Calculated properties

| Compound | Space group | Method | Reflectivity (450 nm) [%] | Reflectivity (550 nm) [%] | Reflectivity (633 nm) [%] | Reflectivity (650 nm) [%] |
|---|---|---|---|---|---|---|
| GeIrTe4 | #12 | r²SCAN+rVV10 | 52 | 54 | 57 | 57 |
| Pd2Pt5Ag | #55 | DFT-r2SCAN | 69 | 73 | 76 | 76 |
| SrGe2 | P-3m1 | DFT-r2SCAN | 47 | 47 | 47 | 47 |
| K2AgPdF6 | Fm-3m | DFT-r2SCAN | 36 | 31 | 9 | 7 |
| YZn3Al | #107 | DFT-r2SCAN | 51 | 49 | 48 | 48 |
| SrCaPdGa | #38 | DFT-r2SCAN | 57 | 61 | 56 | 58 |
| LaMg4Cu | #189 | DFT-r2SCAN | 57 | 67 | 67 | 68 |
| Ti4AuC2S | P-6m2 | DFT-r2SCAN | 45 | 45 | 52 | 53 |
| Si2Te3 | P-31m | r²SCAN+rVV10 | 47 | 42 | 39 | 39 |
| BaPtSn2 | #63 | DFT-r2SCAN | 42 | 43 | 44 | 44 |
| Sc3TiRh4 | #123 | DFT-r2SCAN | 37 | 41 | 50 | 52 |
| LaNi2PtB | #74 | DFT-r2SCAN | 49 | 55 | 56 | 56 |
| Pd8Ge2Bi | #12 | DFT-r2SCAN | 51 | 55 | 58 | 58 |
| RhPdZn2 | #225 | DFT-r2SCAN | 48 | 56 | 52 | 53 |
| Pd8SnAs2 | #12 | DFT-r2SCAN | 47 | 55 | 55 | 56 |
| Sr2Ga3Sn | #69 | DFT-r2SCAN | 41 | 53 | 49 | 48 |
| Ba2InGa4Ge3 | P-4m2 | DFT-r2SCAN | 61 | 58 | 56 | 57 |
| La3P2Te | #164 | r²SCAN+rVV10 | 31 | 29 | 27 | 26 |
| RuPd2Al3 | #123 | DFT-r2SCAN | 37 | 53 | 57 | 56 |
| Ni4GeSi3 | #6 | DFT-r2SCAN | 48 | 53 | 51 | 50 |
| ScHf5C6 | #12 | DFT-r2SCAN | 38 | 44 | 49 | 50 |
| La4AuGaO | #63 | DFT-r2SCAN | 52 | 50 | 54 | 54 |
| Ca2Pd4AgSb3 | P-4m2 | DFT-r2SCAN | 38 | 48 | 55 | 56 |
| Pd3Te2Se6 | #148 | DFT-r2SCAN | 40 | 43 | 45 | 44 |